First-principles data

Formula	Symmetry	System	Theory	Remark	Calculated band gap [eV]	experimental value
Cu4SSeTe2	P3m1	+1% biaxial strain in the (10-10) plane	HSE06	-	0.00	-
TaNbNi	No. 46	-	WC	-	0.00	-
LuZr$_4$	No. 87	-	rev-vdW-DF2	-	0.00	-
NbCoGa$_2$	No. 123	-	PBEsol+DMFT	-	0.00	-
2H-CrS2	P63/mmc	-	r²SCANh	-	0.97	-
K3AuSeS	R3c	-	HSE06	-	3.27	-
Sr$_2$CuZnO$_4$	No. 123	on the lattice of Ba2CuZnO4	HSE06	-	0.00	-
LiNi2Au9	P-3m1	-	HISS	-	0.00	-
ordered Ga$_{0.75}$Al$_{0.25}$Sb	No. 6	-	HSE06	-	0.78	-
PbRuTeO$_6$	No. 149	+2% biaxial strain in the (0001) plane	LAK	-	0.59	-
NbVMoO8	Cm	-	mBEEF	-	1.44	-
VZn2Ga	P4/mmm	-	HSE06	-	0.00	-
Ba$_2$Al$_7$Ge	No. 115	-	HSE06	-	0.00	-
Ge$_{13}$C	No. 119	-	HISS	doubtful	0.36	-
ordered KAgSe$_{0.5}$Te$_{0.5}$	No. 187	-	r²SCAN+D3(BJ)	-	0.26	-
ordered Hg$_{0.8}$Zn$_{0.2}$Se$_{0.4}$Te$_{0.6}$	No. 44	-	N12-SX	-	0.00	-
AlN	R3m	at 7.5 GPa	HSE06	-	5.17	AlN (P63mc) at ambient pressure: band gap 6.02 eV (298 K, direct)
rock-salt HfN	-	-	HSE06	-	0.00	band gap 0 eV (a metal, no gap)
La$_2$InSbTe$_6$	No. 8	-	HSE06+D3(BJ)	-	0.82	-
ordered Cd$_{0.6}$Zn$_{0.4}$Se$_{0.8}$Te$_{0.2}$	No. 8	at 4 GPa	HISS	-	2.10	-
RbAgTe	No. 194	on the lattice of CsAgTe	r²SCANh	-	1.15	-
CsCoS$_2$	No. 71	-3.6% uniaxial strain along [001]	r2SCAN	-	0.00	-
fluorite-type CoSi$_2$	No. 225	-1% uniaxial strain along [111]	WC	-	0.00	-
InGaAlSb2As	Cc	-	evGW@r²SCAN	-	1.29	-
ordered InP$_{0.8}$Sb$_{0.2}$	No. 44	-	M06-SX	-	0.69	-
Ba4SnSiS8	Pm	-	HSE06	-	3.53	-
Co$_2$CrTe$_4$	No. 111	-	rVV10+SOC	not the ground state	0.00	-
Sr$_3$CuAg$_2$As$_3$	No. 155	-3% biaxial strain in the (10-10) plane, other dimensions held	r²SCAN+rVV10	-	0.00	-
MgZnO2	P4/mmm	-0.5% uniaxial strain along [110]	GW (G0W0 from r²SCAN)	-	3.92	Mg0.5Zn0.5O (alloy): band gap 4.5 eV (film)
MgHfCuIn	No. 44	-	HSE06	-	0.00	-
hexagonal K$_3$Sb	-	-	HSE06@PBE	-	1.00	band gap 1.1 eV (hexagonal, Na3As type, n-type)
tetragonal perovskite BaPbO$_3$	-	-	PBE0	-	1.02	-